Computed values

## amorphous SiO2 surface with 4.1 F atoms per nm², methoxo(methyl)bis(methylcyclopentadienyl)hafnium adsorbed, 1.45 nm² cell
r2SCAN+rVV10 results
remark: one patch of a glass that a learned potential made; the adsorbed molecule has a nearly broken bond; the slab has a lower form
shortest adsorbate–surface O–Si distance (O of the adsorbate, Si of the surface): 1.71 Å
shortest adsorbate–surface Hf–F distance (Hf of the adsorbate, F of the surface): 2.20 Å
maximum fractional increase in the molecule's Hf-O bond length upon adsorption: 20 %
adsorbate net charge from Bader analysis: 0.03 e